Simulation summary

FePtNi6 (Cmcm), -0.75% biaxial strain in the (010) plane | DFT (PBE) | net magnetic moment μ 0.88 Bohr magnetons per atom
ZrVSe$_4$ (Pc, #7), -3.6% equibiaxial strain in (001), other strain components zero | HSE06 hybrid DFT | net magnetic moment μ 0.17 Bohr magnetons per atom